formula & space group & theory & result \\
\hline
silver nickel fluoride (AgNiF$_4$) & Cmmm, orthorhombic & HSE06 & maximum magnitude of the atomic-sphere moment μ(Ni) 1.71 μB; maximum magnitude of the atomic-sphere moment μ(Ag) 0.62 μB \\
MgMn$_2$Fe$_2$(PO$_4$)$_4$ & Pm, monoclinic & HSE06 & maximum magnitude of the atomic-sphere moment μ(Mn) 4.06 μB; maximum magnitude of the atomic-sphere moment μ(Fe) 4.01 μB \\
strontium manganese oxide (SrMnO$_4$) & P2$_1$/c, monoclinic & HSE06 & maximum magnitude of the atomic-sphere moment μ(Mn) 0.83 μB \\
HgNiGe$_2$O$_6$ & C2/c, monoclinic & HSE06 & maximum magnitude of the atomic-sphere moment μ(Ni) 1.73 μB \\